{"formula": "GaN(0001) with 75% OH and 25% H2O on the top-layer Ga sites", "case": "C atom (in C5HF6O2, which has no bond to the surface; bonded to O and 2 C; one of 2 alike) of reacted hexafluoroacetylacetone (enol) (split into C5HF6O2 (with no bond to the surface) and H (on O)), adsorbate coverage of 0.95 per nm²", "xc": "r2SCAN on r2SCAN+rVV10 geometries", "remark": "the slab has an unscreened polarization field; the surface is metastable, as it has a lower form; other products may be lower; less sure, as electrons probably drifted into a level that the hole pulls down", "Bader atomic charge q(C) in the core-hole final state, hole charge counted [e]": -0.21, "ΔN_Bader of the adsorbate (core-hole state minus ground state, overestimates charge transfer)": 0.13}
{"formula": "α-cristobalite-type SiO2(101) with a surface fluorine concentration of 4.9 × 10¹⁸ atoms m⁻²", "case": "C atom (in C2H6N; bonded to 3 H and N; one of 2 alike) of reacted Zr(NMe2)4 (split into C6H18FN3Zr (with F from the slab, on O and Si) and C2H6N (on Si)), adsorbate coverage of 0.61 per nm²", "xc": "r2SCAN on r2SCAN+rVV10 geometries", "remark": "other products may be lower", "net Bader charge of the carbon atom in the ground state [e]": 0.34, "Bader atomic charge q(C) in the core-hole final state, hole charge counted [e]": -0.78, "ΔN_Bader of the adsorbate (core-hole state minus ground state, overestimates charge transfer)": 0.10, "difference between the highest and lowest initial-state C 1s shifts of like atoms [eV]": 0.27}